Simulation summary

r²SCAN gives the (11-20) surface of ZnSe (R3m) (8.0 Å film) a theoretical E_g (direct) of 2.636 eV. Measurements on bulk ZnSe (zincblende, F-43m) find a band gap of 2.7 eV (298 K). HSE06 predicts that a (001)-oriented surface of cubic EuPtGe (P2₁3, no. 198) (9.7 Å film) has a magnetic moment of 2.4 μB per atom. HSE06 gives a Fe dopant on a Pd site (Fe_{Pd}) (site 3 of 4) in tetragonal Pd₉NiIn₂ (P4/mmm, no. 123) (1 in 18) (remark: doubtful: it includes the strain energy of another functional's geometry) a substitution energy E_sub of -0.2 eV. r²SCAN predicts that cubic TaPtAl (F4̄3m, no. 216) has a polycrystalline longitudinal sound velocity of 5.027 km/s, a S-wave velocity of the polycrystalline material of 2.694 km/s and a Debye characteristic temperature from elastic data of 339.8 K. r²SCAN gives a neutral In vacancy (next to 4 P) in In3Ga4P3As4 (R3m) (42-atom cell, from the pure elements) (remark: doubtful) an E_form of 4.2 eV. PET-OMAD-S (machine-learned potential) gives orthorhombic VW₃ (Immm, no. 71) a G_H of 99.28 GPa, a Hill Young's modulus E_H of 264.9 GPa, a C11 of 398.1 GPa, a C12 of 201.8 GPa, a C13 of 197.8 GPa and a C33 of 402.0 GPa. SevenNet-0 (machine-learned potential) gives tetragonal Na₂AgPO₄ (I4̄2m, no. 121) a bulk elastic modulus of 55 GPa. r²SCAN predicts that the neutral Y vacancy (V_{Y}) in cubic MgYPt₂ (Fm3̄m, no. 225) (32-atom cell) has a near-Fermi-level density of states (DOS, window half-width ≈ 0.4 eV) of 0.376 states/eV per atom. PET-MAD-S 1.6 (machine-learned potential) predicts that a neutral Ag-on-Au antisite in Pd6AuAg (P4/mmm) (32-atom cell, from the pure elements) has an E_form of 0.1 eV. PBEsol gives monoclinic Si₄PN₃ (C2/m, no. 12) an E_form of -0.5 eV per atom. LDA predicts that B substituting for In in zinc-blende InAs (F-43m) (3.7% B) has a theoretical energy separation between the highest filled and lowest empty states of 0.000 eV. HSE06 predicts that triclinic InGa₃Se₄Te₄ (P1, no. 1) has a reciprocal of the direction-averaged inverse hole effective mass of 0.408 m0.